Bi2O2IBr in P4mm; r²SCAN+rVV10 shifted to the HSE06 gap; real part of the refractive index at 589 nm with the electric field perpendicular to c: 2.79; refractive index along the c axis at 589 nm: 2.53
MnPtZn4 in P21/m; r2SCAN meta-GGA; cell volume per atom: 14.0 Å^3/atom